Compound; Space group; Method; Magnetic moment per atom [μB per atom]
rhombohedral Ag12Ni3CuNb8; R-3m, No. 166; GGA-PBEsol; 0.26